First-principles data

With PBE+D3(BJ), we obtain for MgGeO3 [P4mm] a lowest optical phonon at the zone centre (negative if imaginary) of -62.44 cm⁻¹, a mean electronic relative permittivity of 3.724, a long-wavelength refractive index (mean over directions) of 1.930 and a birefringence (extraordinary less ordinary index) of -0.061. In experiments on MgGeO3 (phase not stated), the refractive index is 1.741 (at 589 nm, least principal value).
Calculations on InB₂N₂P [P3m1, no. 156] with GGA-PBEsol yield a lowest optical phonon at the zone centre (negative if imaginary) of 118.1 cm⁻¹.
With Tersoff (force field), we obtain for GeSi3 [R3m] (+1.5% biaxial strain in the (0001) plane, other dimensions held) a lowest optical phonon at the zone centre (negative if imaginary) of 142.0 cm⁻¹.
With PET-OMAD-S (machine-learned potential), we obtain for MgZnW₂O₈ [P2, no. 3] a lowest optical phonon at the zone centre (negative if imaginary) of 91.16 cm⁻¹.
With PET-OMat-S+D3(BJ) (machine-learned potential), we obtain for Ga₆Se₅S [Cm, no. 8] a lowest optical phonon at the zone centre (negative if imaginary) of 53.12 cm⁻¹.
Calculations on a sheet of GeBi2Te4 with MACE-MPA-0 (machine-learned potential) yield a lowest optical phonon at the zone centre (negative if imaginary) of 27.55 cm⁻¹.
With vdW-DF-C09, we obtain for PdNiIn₂Sn₄ [P3̄m1, no. 164] a lowest optical phonon at the zone centre (negative if imaginary) of 40.67 cm⁻¹.
Calculations on fluorite-type CoSi₂ with AM05 yield a lowest optical phonon at the zone centre (negative if imaginary) of 353.7 cm⁻¹.
With PET-OMat-S (machine-learned potential), we obtain for ZrWMo₂N₄ [P3̄m1, no. 164] a lowest optical phonon at the zone centre (negative if imaginary) of 97.24 cm⁻¹.
With SevenNet-0 (machine-learned potential), we obtain for Mg₃SSeTe [P3m1, no. 156] a lowest optical phonon at the zone centre (negative if imaginary) of 47.99 cm⁻¹.
Calculations on HfTiGe₂O₈ [Immm, no. 71] with PET-OMAD-S (machine-learned potential) yield a lowest optical phonon at the zone centre (negative if imaginary) of 74.03 cm⁻¹.
Calculations on AgInO [P4/mmm, no. 123] (at 2.5 GPa) with GGA-PBEsol yield a lowest optical phonon at the zone centre (negative if imaginary) of -135.6 cm⁻¹.
With GGA-PBEsol, we obtain for LuTaO₄ [P4̄m2, no. 115] (at 12 GPa) a lowest optical phonon at the zone centre (negative if imaginary) of -96.43 cm⁻¹.
Calculations on TaNb2N3 [R32] (-3% biaxial strain in the (0001) plane) with GGA-PBEsol yield a lowest optical phonon at the zone centre (negative if imaginary) of 253.7 cm⁻¹.
Calculations on NaYF₄ [R3̄m, no. 166] with LDA yield a lowest optical phonon at the zone centre (negative if imaginary) of 110.3 cm⁻¹.
With GGA-PBE, we obtain for a two-dimensional structure of WMoSe₄ (+2.25% uniaxial strain in its plane, at right angles to a shortest lattice vector, other dimensions held) a lowest optical phonon at the zone centre (negative if imaginary) of 96.18 cm⁻¹.